{"formula": "adsorbed antimony cluster of 6 atoms on clean GaN(10-10)", "case": "most stable isomer not lying flat on the surface", "xc": "r2SCAN+rVV10", "shortest Sb-Sb distance within the cluster [Å]": 2.80, "shortest distance to a surface N atom [Å]": 2.11, "net Bader charge on the cluster [e]": 1.36, "net Hirshfeld spin moment on the cluster [μB]": 0.0, "adhesion energy against the free cluster frozen in this shape (positive if bound) [eV]": 11.27}